RPBE//r²SCAN+rVV10 run on hydroxylated m-HfO2(001) (7.6 bridging OH nm⁻²), reaction O-H* + TiCl4 → O-TiCl3* + HCl (first ligand exchange), cell area 1.06 nm² (remark: not checked against measurements) finished: adsorption energy prior to reaction (negative values indicate binding) = -0.05 eV, energy of the separated products relative to the separated reactants = 0.39 eV, reaction energy from separated reactants to separated products at the most favorable site found = -0.12 eV, ΔE_rxn from separated reactants to products still adsorbed on the surface = 0.44 eV, energy cost of releasing the product molecule from the surface into the gas phase = -0.05 eV
RPBE at r²SCAN's lattice run on diamond cubic Si, Ge-Li pair (Ge_Si–Li_i), +1 charge state, C_3v configuration finished: Li–Ge bond length at the defect (64-site supercell, single k-point) = 2.444 Å
DFT-HSE06 run on a Ga vacancy near the interface of Al2SiO5 on GaN(0001), 6.1 Å into the GaN from interface 1, the Ga face, (0001), of GaN against Al2SiO5, at a site bonded to 4 N (remark: one site in one model) finished: total spin magnetisation in charge state -3 = 0.00 μ_B, shortest distance between N atoms on opposite sides of the vacancy, charge state -3 = 3.46 Å
DFT-r2SCAN run on MgZnO2 (Pmc21) with 6.25% of the Mg sites occupied by Mo (1.3×10²¹ cm⁻³), ordered alloy, periodic array of neutral dopants, at the undoped r2SCAN lattice, site symmetry 1, no spin-orbit coupling (remark: not checked against measurements; another form is close in energy, and other methods may prefer it) finished: total magnetic moment per dopant = 3.02 μ_B, Mo local moment = 2.35 μ_B, moment carried by the atoms neighbouring molybdenum = 0.23 μ_B
r²SCAN molecular dynamics run on NH2- and NH-containing a-Si3N4 in a rearranged atomic configuration, one impact of a neutral 5 eV Cl atom, normal incidence (θ = 0°), target point 0.1 Å from the highest Si atom, passing 0.60 Å from H 0.7 Å above the top and 0.66 Å from N at top level, slab held at 0 K, depth below the uppermost host atom (negative values above it) (remark: the total energy wasn't well conserved; one trajectory, not a mean; a learned potential made the glass) finished: projectile's kinetic energy 99.2 fs into the simulation = 0.35 eV, projectile's kinetic energy 115.4 fs into the simulation = 0.27 eV, projectile's kinetic energy 156.1 fs into the simulation = 0.24 eV, projectile's kinetic energy 196.1 fs into the simulation = 0.32 eV, projectile's kinetic energy 236.7 fs into the simulation = 0.20 eV, projectile's kinetic energy 277.3 fs into the simulation = 0.17 eV
DFT-HSE06 run on diamond (C), B-H pair (B_C–H_i), total magnetic moment 0 μB for q = 0 and 1 μB for q = -1 (remark: the pair isn't bound at some charges; other motions may carry the capture; the carrier changes its orbital on the way; one vibration describes it poorly; from an extrapolated curve; such barriers missed their lab check, and real ones can be far lower) finished: hole capture barrier from Marcus theory (initial charge state -1) = 0.36 eV
DD-r²SCAN run on rhombohedral LaAlO3 in R-3c, no. 167, vanadium substitutional on Al, total magnetic moment 1 μB for q = +1 and 2 μB for q = 0 (remark: such values missed their lab check) finished: full width at half maximum of the emission band at 0 K for electron capture at charge +1 = 0.57 eV
r²SCAN+rVV10 run on OH/H-terminated AlN(10-10) (one OH per surface Al, one H per surface N), reaction O-H* + AlMe3 → O-AlMe2* + CH4 (first ligand exchange), cell area 0.93 nm² finished: length of the new aluminum–oxygen bond in the reaction product = 1.75 Å
DFT-r2SCAN run on TaAs in I41md, free-standing 0.59 nm thick (001) film, 4 atomic layers, unlike faces with the top one Ta-terminated, with 8.4 O atoms/nm² adsorbed in an ordered layer on the top face finished: relaxed interlayer spacing d_1,2 (layers numbered from the top) = 1.235 Å, relaxed interlayer spacing d_2,3 (layers numbered from the top) = 1.898 Å, relaxed interlayer spacing d_3,4 (layers numbered from the top) = 1.077 Å
TASK run on V_As with 2 H added near the interface of Al2O3 on Ga-terminated GaAs(001), 1.7 Å below interface 1 on the GaAs side, top Al2O3/cation-terminated GaAs(001) interface (remark: one site in one model; shallow levels aren't counted; includes a wider rearrangement of the stack) finished: equilibrium trap charge state with the Fermi level at E_v of GaAs = 1 e, thermodynamically stable charge state at E_F = E_CBM in GaAs = -1 e
LC-ωPBE-D3(BJ)/SMD//B3LYP-D4 run on the aqueous cleavage of the Si-O bond of SiH2(GeH3)-OH (a cluster model of SiGe) by H3PO4, 3 further explicit waters, etchant at 1 mol/L, direct path with no adduct (remark: this method missed its lab check) finished: Gibbs free energy of activation ΔG‡ at 25 °C for the greatest climb from the reactants or any previously reached minimum = 64.6 kJ mol⁻¹, log10 of the Eyring rate constant per bond (s⁻¹) at 25 °C and 1 M etchant = 1.5
DFT-r2SCAN run on cubic Al3Sc in Pm-3m, no. 221, Ca diffusion by exchange with a vacancy, replacing aluminum, with an aluminum-site vacancy as its partner (remark: this method missed its lab check) finished: activation energy of diffusion at a fixed vacancy concentration = 1.00 eV